With PET-MAD-S 1.6 (machine-learned potential), we obtain for the Al$_{4}$N$_{3}$F$_{3}$ (100) surface [C2] (8.2 Å thick layer) a surface formation energy of 1.01 J m⁻². Calculations on the neutral zinc vacancy in ZnO (zinc monoxide) [I4/mmm] (32-atom supercell at -0.8% (001) epitaxial strain) with GGA-PBEsol yield an average outward movement of the atoms coordinating the defect site of 0.144 angstrom and a maximum change in position of a host atom of 0.158 angstrom. With AM05, we obtain for the (110) surface of LaB$_{6}$ (lanthanum hexaboride) [Pm$\bar{3}$m] (5.8 Å thick layer) an average DOS within approximately ±0.2 eV of the Fermi level of 0.456 states/eV per atom. With GGA-PBE, we obtain for ordered Al$_{0.75}$In$_{0.25}$N [C2/m] a density of 5.414 g/cm3, a mean distance to the closest neighbouring atom of 2.048 angstrom, a cell length a of 9.959 angstrom, a unit-cell edge length b of 2.988 angstrom, a cell parameter along the c axis of 5.267 angstrom and a conventional-cell β of 99.77 deg. With GGA-PBEsol, we obtain for the ordered Zn$_{0.5}$Cd$_{0.5}$Te (110) surface [I$\bar{4}$2d] (6.7 Å thick layer) a mean distance to the closest neighbouring atom of 2.635 angstrom, a vertical distance between the film's topmost and bottommost nuclei of 5.013 angstrom and a minimum nearest-neighbour distance of 2.572 angstrom. With PBE+D3(BJ), we obtain for BiSbSeTe$_{2}$ [R3m] a polycrystalline shear modulus in the Voigt-Reuss-Hill approximation of 24.56 GPa, a VRH Young's modulus of 60.91 GPa, an elastic tensor component C$_{11}$ of 82.84 GPa, an elastic tensor component C$_{12}$ of 20.02 GPa, an elastic tensor component C$_{13}$ of 26.38 GPa and an elastic tensor component C$_{33}$ of 48.29 GPa. Calculations on the vacancy-ordered double perovskite cesium chlorostannate (110) surface [Fm$\bar{3}$m] (11.0 Å thick layer) with HSE06@PBE yield a calculated band gap of 4.07 eV. In the lab, bulk Cs2SnCl6 (vacancy-ordered double perovskite, Fm-3m) shows a band gap of 3.9 eV. Calculations on mercury incorporated on the aluminum sublattice (site 3 of 6) in GaAl$_{6}$P$_{7}$ [Cm] (substitution level 1/18) with LAK yield a calculated widest band gap in the vicinity of the Fermi level of 2.171 eV and a calculated highest occupied to lowest unoccupied eigenvalue gap of 0.000 eV. With GGA-PBE, we obtain for bismuth incorporated on the selenium sublattice (site 1 of 3) in a sheet of PdTa$_{2}$S$_{3}$Se$_{3}$ (substitution level 1/9) (remark: doubtful) a work function φ of 5.29 eV. With MACE-MPA-0 (machine-learned potential), we obtain for Ti$_{3}$NbC$_{4}$ [Pm$\bar{3}$m] a mean atomic volume of 10.5 Å3/atom. With GGA-PBE, we obtain for the (001) surface of CrGeTe2 [Pnnm] (8.2 Å film) a net spin moment of 1.00 μB/atom. With optB86b-vdW, we obtain for a sheet of W2Se3Te [P21/m] (2 layers) an IP of 4.62 eV. Calculations on a neutral Ga vacancy (next to 8 Ga, 3 Nb and 1 V) in NbVGa6 [C2/m] (24-atom cell) with GGA-PBEsol yield an average DOS within approximately ±0.4 eV of the Fermi level of 0.398 states/eV per atom. Calculations on ordered Mo$_{1.5}$W$_{0.5}$Pt$_{3}$Au$_{3}$ [I4mm] with GGA-PBE yield a density of 17.54 g/cm3, a mean distance to the closest neighbouring atom of 2.786 angstrom, a cell length a of 5.650 angstrom, a cell parameter along the c axis of 16.75 angstrom, a mean Mo–neighbor distance (12 nearest neighbors) of 2.884 angstrom and a mean W–neighbor distance (12 nearest neighbors) of 2.838 angstrom. Calculations on W2MoSi6 [C2/m] with revPBE (remark: doubtful: it includes the strain energy of another functional's geometry) yield an enthalpy of formation of -0.36 eV atom⁻¹. With DFT-LDA, we obtain for a neutral Ge vacancy (site 2 of 3) in SnGe3Si8 [P3m1] (36-atom cell, from the pure elements) (remark: doubtful: it includes the strain energy of another functional's geometry) an energy of formation of 3.97 eV. With PBE0@PBE, we obtain for Zr$_{3}$Si$_{2}$GeN$_{8}$ [C2] a calculated band gap of 3.62 eV. Calculations on aluminum incorporated on the gallium sublattice in YSc$_{2}$Ga$_{2}$N$_{5}$ [R$\bar{3}$m] (substitution level 1/6) with HSE06 hybrid DFT yield a calculated widest band gap in the vicinity of the Fermi level of 2.009 eV and a calculated highest occupied to lowest unoccupied eigenvalue gap of 2.009 eV. Calculations on ordered In$_{0.5}$Ga$_{0.5}$P [Pmn2$_{1}$] with PBE+D3(BJ) yield a calculated minimum direct energy gap of 1.062 eV. Experimentally, In0.5Ga0.5P (alloy, F-43m) has a band gap of 1.9 eV (298 K, direct, random alloy (disordered Ga/In)). With DFT-LDA, we obtain for a neutral B-on-P antisite in GaBPAs [R3m] (28-atom cell) an average DOS within approximately ±0.4 eV of the Fermi level of 0.147 states/eV per atom. With GGA-PBEsol, we obtain for HfTiN [Cmmm] a mean atomic volume of 13.5 Å3/atom. With GGA-PBEsol, we obtain for ordered In$_{0.5}$Ga$_{0.5}$P$_{0.5}$Sb$_{0.25}$As$_{0.25}$ [Pm] an enthalpy of formation of -0.20 eV atom⁻¹. Calculations on the rock salt rubidium bromide (110) surface [Fm$\bar{3}$m] (14.5 Å thick layer) with DFT-LDA yield a CBM depth below vacuum of 1.41 eV. With GGA-PBE, we obtain for a neutral bismuth-on-tellurium antisite (6-fold site) in a sheet of Bi$_{2}$Te$_{3}$ (dibismuth tritelluride) (supercell size: 35 atoms) a thickness t measured between outermost atomic centres of 7.598 angstrom, an average outward movement of the atoms coordinating the defect site of -0.010 angstrom and a maximum change in position of a host atom of 0.063 angstrom.